crystal & space group & case & experiment & theory & remark & result \\
\hline
Hf2NiAl3 & R-3m & - & - & r2SCAN meta-GGA & - & largest atomic magnetic moment 0.39 μ_B; saturation magnetic polarisation Js 0.00 T; magnitude of the spin polarisation of the Fermi-level density of states 0.00 %; E(lowest non-FM order) − E(FM) -12 meV per magnetic atom \\
orthorhombic chrome carbide & Cmcm & - & Cr3C2 (orthorhombic, Pnma): formation enthalpy -87.8 kJ/mol, or -0.182 eV/atom (298 K) & DFT (PBEsol) & - & ΔEf -0.17 eV/atom \\
(041) monoclinic Zn15PtO16 surface & Cm & - & - & r2SCAN meta-GGA & may be polar & surface energy 1.00 J/m² \\
(100) tetragonal Y2MgGe2 surface & P4/mbm & - & - & r2SCAN meta-GGA & - & workfunction 3.85 eV \\
Ca8Ta11SbO38 & P2 & - & - & r2SCANh & - & ΔEf -3.11 eV/atom \\
(213) tetragonal HgZn7Sn8As16 surface & I-4 & - & - & r2SCAN meta-GGA & - & surface energy 0.73 J/m² \\
monoclinic CaLa3Fe4O12 & Pm & - & - & r2SCAN meta-GGA & - & magnetic moment per atom 0.00 μB per atom \\
CdGa2SnAs4 & I-42m & S on As's site & - & a hydrogen-like model (on r2SCAN+rVV10's band mass) & a hydrogen-like estimate & donor level below the CBM (HSE06) 0.00 eV; deepest defect transition level measured from the nearer of the VBM and CBM (HSE06) 0.00 eV \\